chalcopyrite cadmium silicon diarsenide by DFT-r2SCAN → C$_{44}$ 47.74 GPa, ν$_{VRH}$ 0.283, longitudinal wave speed c$_L$ in a polycrystal 4.784 km s⁻¹, aggregate shear-wave velocity V$_S$ 2.632 km s⁻¹, Debye temperature derived from elastic moduli 302.8 K
HfSn$_3$S$_6$Se$_2$, atomically thin sheet by DFT-r2SCAN → E$_{vac}$ − E$_{CBM}$ 5.76 eV
GaAl2As3 [Immm], Si substituting for Al, 10% Si by DFT-PBEsol → lattice parameter a 3.705 Å, lattice constant b 5.274 Å, lattice parameter c 11.28 Å, average bond length at the dopant site (6 nearest neighbors) 2.575 Å, per-atom volume change ΔV/V$_0$ -0.346 %
Ga3AlN4 [Pm], Ge substituting for Ga (site 1 of 3), 1 in 12 by DFT-PBEsol → energy of substitution 2.32 eV
InAlPAs [R3m], (11$\bar{2}$0) surface plane, slab thickness = 6.1 Å by SevenNet-0 (machine-learned potential) → surface energy σ 0.58 J m-2
tetragonal SiS2 [I-42d], (110) surface, 9.5 Å film by PBE0@PBE → ionisation energy 7.76 eV
HfWTe$_8$ [P422] by DFT-PBEsol → C$_{33}$ 82.46 GPa, C$_{44}$ 12.05 GPa
Ag$_3$Zn$_3$Ga$_2$ [Amm2], Li-on-Zn substitution (LiZn) (site 1 of 2), site fraction 1/12 by DFT-r2SCAN → density of states within about 0.4 eV of the Fermi energy 0.238 states/eV per atom
FeCoB$_2$ [P2$_1$/m], (0 1 0) surface plane, slab thickness = 7.5 Å by DFT-PBE → surface energy σ 3.02 J m-2
HfZrN$_2$ [P$\bar{6}$m2], (11$\bar{2}$0) surface plane, slab thickness = 7.9 Å by WC (remark: doubtful: it includes the strain energy of another functional's geometry) → surface energy σ 2.92 J m-2
Al2AsSb [R3m] by DFT-HSE06 → calculated min. direct gap 1.096 eV
cobalt disilicide, film, in (111) orientation,, ~12 Å thick, outermost Si replaced by V by DFT-PBEsol → density of states within about 0.2 eV of the Fermi energy 0.415 states/eV per atom, degree of spin polarisation around E$_F$ 10.71 %
SiGe [P$\bar{6}$m2] by SCAN → ΔH$_f$ 0.04 eV atom⁻¹
InGaAl₂O₆ [R3], Sn on the Al site (site 2 of 2), 1 in 8 by DFT-PBEsol → calculated max. energy gap near E$_F$ 2.554 eV, calculated HOMO-LUMO gap 0.000 eV
GaAl$_4$As$_2$P$_3$ [P1] by SevenNet-l3i5+D3(BJ) (machine-learned potential) → ΔH$_f$ -0.50 eV atom⁻¹
Si$_3$GeO$_8$ [C2] by DFT-PBEsol → calculated E$_{gap}$ 4.76 eV